DFT results

| compound | case | theory | remark | adsorption energy of the intact molecule, negative when bound [eV] |
|---|---|---|---|---|
| clean TiN (100) facet | MoOCl4 adsorbed on a full inhibitor layer of 3-hexyne (bound by hexyne → C6H9* + ½ H2; 2.8 per nm²), less one molecule per cell,, A = 1.78 nm² per cell | rev-vdW-DF2//r2SCAN+rVV10 | not checked against measurements; its electronic state is in doubt | -4.37 |